DFT results

crystal; space group; theory; result; measured
Na2WTcO6; P2_1/m; r2SCAN meta-GGA; magnetisation 0.00 T; -
manganese dibromide; Pnnm; r2SCAN+U; density 4.38 g/cm³; MnBr2 (CdI2 type, P-3m1): density 4.385 g/cm³ (298 K, pycnometry in toluene)
LiRhF4; C2/m; r2SCAN+rVV10; net magnetic moment 0.00 μB per atom; -
RbTeBr5; C2; r2SCAN+rVV10; net magnetic moment 0.00 μB per atom; -
AlMoO3; R-3; HSE06 hybrid DFT; volume 9.8 Å³ per atom; -
GePS; P222_1; r2SCAN+D4; "density 3.26 g/cm³; energy above competing phases -16 meV/atom"; -
YZr5Pb2Se; Amm2; r2SCAN meta-GGA; formation energy -0.60 eV per atom; -
RbAgC2; P4_2/mmc; r2SCAN meta-GGA; electronic permittivity by r2SCAN 3.21; -
NiMn2(BO3)2; P21212; r2SCAN+U; "largest atomic moment 4.24 μB; magnetisation 0.00 T; lead of parallel spins over the best other order -12.5 meV per magnetic atom"; -
KLiSe; P4/nmm; DFT (PBE); "shear modulus 15.3 GPa; Young's modulus 38 GPa"; -
lithium calcium borate; P6_3/m; r2SCAN meta-GGA; net magnetic moment 0.00 μB per atom; -
cesium manganese trichloride; R-3m; DFT (PBE); net magnetic moment 0.00 μB per atom; -